Computed values

Co (Fm-3m), vacancy of Co, in the lowest form on its migration path / PBEsol (remark: the same calculation in RPBE missed its lab check) / isotropic principal value of the elastic dipole (positive if it expands the crystal): -5.1 eV
F-adatom-covered TiSi(210) (Si-terminated, axes b < c < a), 0.97 nm² cell / rev-vdW-DF2 (remark: lies above a mixture of thinner and denser layers in rev-vdW-DF2) / work function (6.2 per nm²): 5.95 eV / mean Bader charge per adsorbate (6.2 per nm²): -0.73 e / work function (8.2 per nm²): 5.68 eV / mean Bader charge per adsorbate (8.2 per nm²): -0.78 e / work function (10.3 per nm²): 5.39 eV / mean Bader charge per adsorbate (10.3 per nm²): -0.81 e